First-principles data

PET-OMat-S (machine-learned potential) predicts that a neutral Si vacancy in Zr4C3Si (P63/mmc) (64-atom cell, from the pure elements) has a defect formation enthalpy ΔH_f of 1.58 eV. vdW-DF gives a neutral Ag interstitial in AuAgF6 (P312) (24-site supercell, all Δμ = 0 relative to the elemental phases) (remark: doubtful: it includes the strain energy of another functional's geometry) a defect formation enthalpy ΔH_f of -1.00 eV. PET-MAD-S 1.6 (machine-learned potential) predicts that a neutral Al vacancy (site 2 of 2) in TiRu4Al3 (I4/mmm) (32-site supercell, all Δμ = 0 relative to the elemental phases) has a defect formation enthalpy ΔH_f of 4.58 eV. DFT (r2SCAN) gives a neutral Ir vacancy in YbIr2 (Fd-3m) (24-atom cell, Yb-rich) a defect formation enthalpy ΔH_f of 0.67 eV. r²SCAN+rVV10 predicts that a neutral P-on-As antisite in B6P2AsSb3 (P3m1) (48-atom cell, from the pure elements) has a defect formation enthalpy ΔH_f of -0.46 eV. optB86b-vdW gives a neutral Pt vacancy (site 2 of 3) in ZrSnPt3Se10 (P3m1) (45-site supercell, all Δμ = 0 relative to the elemental phases) (remark: doubtful: it includes the strain energy of another functional's geometry) a defect formation enthalpy ΔH_f of 3.36 eV. DFT-PBEsol gives a neutral Sb vacancy (site 3 of 5) in In5Ga2As2Sb5 (R3m) (42-atom cell, from the pure elements) (remark: doubtful: it relaxed to a cell whose proportions differ from the given one's by over 8%) a defect formation enthalpy ΔH_f of 1.85 eV. DFT (LDA) predicts that a neutral In vacancy (next to 3 As and 1 P) in ordered InP0.5As0.5 (Pca21) (32-site supercell, all Δμ = 0 relative to the elemental phases) (remark: doubtful: it includes the strain energy of another functional's geometry) has a defect formation enthalpy ΔH_f of 2.78 eV.